DFT results

crystal	symmetry	case	method	remark	result
Hf$_2$VN$_3$	No. 12	-	PBEsol	-	density of states N(E) averaged over approximately E$_F$ ± 0.4 eV 0.516 states/eV per atom; energy relative to the ordered P2/m structure -2.723 meV per atom
HfTi3Si8	Pmm2	-	PET-OMAD-S (machine-learned potential)	-	G$_{Hill}$ 97.56 GPa; Hill-averaged Young's modulus 235.1 GPa; Poisson's ratio (Voigt–Reuss–Hill average) 0.205; isotropic aggregate V$_P$ 7.075 km s⁻¹; S-wave velocity of the polycrystalline material 4.311 km s⁻¹; Θ$_D$ (elastic) 582.5 K
ordered K$_{0.6}$Na$_{0.4}$Br	No. 139	-	PBEsol	-	direction-averaged hole mass m$_h$ (harmonic mean) 1.297 m0
Na$_2$Mg$_2$CS	No. 99	biaxial ε$_∥$ = -1.5%, (001) plane	SevenNet-l3i5 (machine-learned potential)	-	strain energy per atom 2.301 meV per atom; average in-plane stress (tensile positive) -1.446 GPa
CuZn2O3	P3m1	P3m1 order with 33% unlike pairs	PBE	-	maximum local spin moment 0.152 μ_B
ordered Cd$_{0.5}$Zn$_{0.5}$Se	No. 156	biaxial ε$_∥$ = +1%, (0001) plane	PET-MAD-S 1.6 (machine-learned potential)	without LO-TO splitting	maximum zone-center phonon frequency (no LO-TO splitting) 206 1/cm
Sc$_3$Si$_2$N$_3$O$_4$	No. 119	-	PBEsol	-	direction-averaged hole mass m$_h$ (harmonic mean) 1.072 m0
ordered LiSn$_{0.5}$Si$_{0.5}$	No. 194	at 2 GPa	rSCAN	-	density of states N(E) averaged over approximately E$_F$ ± 0.2 eV 0.360 states/eV per atom
LiFeS$_2$	No. 12	-	PBEsol	not the ground state	average nearest-neighbor distance at the 6-coordinate Fe site 2.271 Å
ZrMoN2	R-3m	at 10 GPa	PBE	-	density of states N(E) averaged over approximately E$_F$ ± 0.2 eV 0.501 states/eV per atom; mean Fermi velocity ⟨v$_F$⟩ 5.076 10⁵ m/s
Ti$_6$GaSb	No. 187	at 10 GPa	PET-OMat-S (machine-learned potential)	-	mean atomic volume 15.9 Å³ per atom
BaPbHf$_2$O$_6$	No. 123	-	PBE0@PBE	-	calculated E$_g$ 5.47 eV
Mg$_4$MnO$_5$	No. 139	biaxial ε$_∥$ = +2%, (001) plane	rigid-ion Morse (force field)	-	strain energy per atom 6.857 meV per atom; average in-plane stress (tensile positive) 5.331 GPa
CoAuSi$_2$	No. 31	under uniaxial strain of -2.4% in the [100] direction	PBE	-	unit cell dimension a 3.426 Å; unit cell dimension b 5.542 Å; c 5.994 Å; ρ 9.106 g/cc; ⟨d$_{NN}$⟩ 2.352 Å; shortest Si–neighbor distance in the first coordination shell 2.311 Å
MgGeSb2	R-3m	-	r2SCAN+D3(BJ)	-	density of states N(E) averaged over approximately E$_F$ ± 0.2 eV 0.523 states/eV per atom; mean Fermi velocity ⟨v$_F$⟩ 7.728 10⁵ m/s
ordered Ta$_{0.5}$Nb$_{0.5}$P	No. 5	biaxial ε$_∥$ = +0.5%, (010) plane	LDA	-	calculated E$_g$ 0.00 eV
WTiC$_2$	No. 187	-	SCAN	doubtful: it includes the strain energy of another functional's geometry	formation energy per atom -0.40 eV per atom
ordered In$_{0.25}$Al$_{0.75}$N	No. 156	at 5 GPa	PBEsol	-	calculated E$_g$ 1.43 eV
PbSeO3	-	sheet, +1.5% biaxial strain in its plane	r2SCAN+SOC	-	strain energy per atom 1.588 meV per atom; mean in-plane stress (σ$_{xx}$ + σ$_{yy}$)/2 (negative in compression) 0.418 N/m
ordered Ge$_{0.75}$Si$_{0.25}$O$_2$	No. 65	biaxial ε$_∥$ = +1%, (001) plane	PBE	-	mean atomic volume 9.5 Å³ per atom
Co$_2$Ni$_3$Cu$_2$	No. 160	biaxial ε$_∥$ = -1%, (0001) plane	PBE	-	mean atomic volume 11.0 Å³ per atom
CsKH$_2$F$_4$	No. 97	biaxial ε$_∥$ = +0.8%, (001) plane	HSE06@PBE	-	calculated E$_g$ 8.64 eV
IrPtCoAl3	P4mm	-	PET-OMat-S (machine-learned potential)	-	mean atomic volume 13.4 Å³ per atom
CsRbFe$_2$F$_8$	No. 129	-	PBE+U	-	maximum local spin moment 4.400 μ_B